Simulation summary

- germanium carbide in No. 44: rev-vdW-DF2 (remark: doubtful) DOS near EF (about ±0.2 eV) 0.314 states/eV per atom
- layered LiO2Ti(11-20) surface in No. 166, thickness t = 8.6 Å: GGA-PBE DOS near EF (about ±0.2 eV) 0.364 states/eV per atom
- α-nickel(II) sulfide in No. 194: vdW-DF-C09 DOS near EF (about ±0.2 eV) 0.640 states/eV per atom
- CaGaPt(010) surface in No. 62, thickness t = 6.6 Å: GGA-PBEsol (remark: doubtful) DOS near EF (about ±0.2 eV) 0.493 states/eV per atom
- AlCuMn2(110) surface in No. 47, thickness t = 4.3 Å: GGA-PBEsol DOS near EF (about ±0.2 eV) 0.906 states/eV per atom, spin polarization P close to the Fermi level -52.00 %, maximum local spin moment 3.210 μB
- ordered Ta0.5Nb0.5N(100) surface in No. 44, thickness t = 8.8 Å: rev-vdW-DF2 DOS near EF (about ±0.2 eV) 0.521 states/eV per atom
- CuO2Pb in No. 99, atomically thin sheet, thickness of 4 layers: rev-vdW-DF2 DOS near EF (about ±0.2 eV) 0.280 states/eV per atom
- N2NbV in No. 36: GGA-PBEsol DOS near EF (about ±0.2 eV) 0.148 states/eV per atom
- ordered Si0.5Sn0.5 in No. 194: WC DOS near EF (about ±0.2 eV) 0.501 states/eV per atom
- C3ScZr2(001) surface in No. 139, thickness t = 13.8 Å: rev-vdW-DF2 DOS near EF (about ±0.2 eV) 0.435 states/eV per atom
- AlPbZr4(11-20) surface in No. 187, thickness t = 5.0 Å: GGA-PBE DOS near EF (about ±0.2 eV) 1.362 states/eV per atom
- Pd2InAs in Pmn21: GGA-PBEsol DOS near EF (about ±0.2 eV) 0.276 states/eV per atom